NaCrO₂ (sodium chromite) (space group Fd3̄m); r²SCAN; maximum on-site magnetic moment: 2.43 μ_B; magnetization: 0.00 T; lowest energy among non-FM spin configurations, referenced to FM: -12 meV per magnetic atom